Calculated properties

Within r²SCAN, an O atom (bonded to 2 Ga and 1 Zn; to 3 Ga and 1 Zn without the defect; 2.42 Å from the defect) at an O vacancy (charge +2; the missing O was bonded to 3 Ga and 1 Zn; nearest metals Ga at 2.1 Å, Ga at 2.3 Å, Ga at 2.3 Å, Zn at 2.4 Å and Ga at 3.0 Å) in amorphous phase of In-Ga-Zn-O with 1:3:2 cation stoichiometry (remark: not checked against measurements; a learned potential made the glass; without the cell's charged background, about 0.2 eV higher per unit of positive charge; with the core hole its sign may differ) is found to have an initial-state chemical shift of the O 1s binding energy from its mean in the defect-free film of 0.27 eV and an initial-state ΔBE(O 1s) vs. the same atom without the defect of 0.32 eV.
Ni_Al in AlOs [Pm-3m] was studied in r²SCAN (remark: not checked against measurements), where its Ni impurity formation energy, referenced to bulk Ni and bulk Al equals 1.52 eV.
Pt on Si's site in NiSi2 [Fm-3m] was studied in r²SCAN, where its QTAIM atomic charge q(Pt) equals -0.98 e, its Pt magnetic moment equals 0 Bohr magnetons, its relaxation volume equals -1.5 Å3, its closest Pt-Si contact equals 2.56 Å and its closest Pt-Ni contact equals 2.57 Å.
Within LC-ωPBE-D3(BJ)/SMD//B3LYP-D4, the Si–C bond-breaking reaction between H2O and the organosilicate low-k model compound Si(OH)₃-CH₃ in the aqueous phase (1 further explicit water, in pure water, direct path with no adduct) (remark: this method missed its lab check) is found to have a Δ‡G at 25 °C (greatest increase from the reactants or any preceding local minimum) of 208.1 kJ mol⁻¹ and a common logarithm of the transition-state theory (TST) rate per bond per second in pure water at 25 °C of -23.7.
gaseous SbCl2(NHMe) (name: dichloro(methylamido)antimony) was studied in G0W0@ωB97X-D3(BJ)//ωB97X-D3(BJ), where its binding energy of occupied level 1 counted down from the HOMO, degenerate levels counted once equals 9.7 eV.
Within RPBE, NbN [Fm-3m] (in tension along [210], other stresses relaxed) (remark: in r2SCAN the structure is unstable, or nearly so, even before it's strained) is found to have a tensile stress (true) at 1% extension of 2.76 GPa, a tensile stress (true) at 2.5% extension of 7.09 GPa, a tensile stress (true) at 5% extension of 12.3 GPa, a tensile stress (true) at 6.2% extension of 14.1 GPa, a tensile stress (true) at 6.6% extension of 14.4 GPa and a tensile stress (true) at 7% extension of 14.3 GPa.
Within transition-state theory on RPBE//r2SCAN+rVV10, the reaction Si3H8(g) + H* → Si2H5* + SiH4(g) (exchange with a surface group; the molecule's Si atom gives one of its own H atoms to the leaving group, and takes the surface's) at a surface Si atom on (111)-oriented Si surface capped with H atoms (1.15 nm² cell) (remark: not checked against measurements) is found to have a common logarithm of the reaction rate in s⁻¹ per open site under 1 Torr of reactant gas at 400 °C of -14.4, a common logarithm of the reaction rate in s⁻¹ per open site under 1 Torr of reactant gas at 600 °C of -10.7, a common logarithm of the reaction rate in s⁻¹ per open site under 1 Torr of reactant gas at 800 °C of -8.3 and a common logarithm of the reaction rate in s⁻¹ per open site under 1 Torr of reactant gas at 1000 °C of -6.7.
Within DD-PBE0 on HSE06 geometries, Ptᵢ in α-Al₂O₃ [R-3c] (charge +1, spin 1/2, about C1 symmetry, nucleus: Pt with 5 O at 2.02 to 2.31 Å and 1 Al at 2.19 Å, part of the defect and with the most spin) (remark: transition-metal guests' couplings missed their lab check; the orbital term is left out, and may be large) is found to have an axial component (A∥ − A_iso)/2 of the ¹⁹⁵Pt hyperfine tensor of -303 MHz.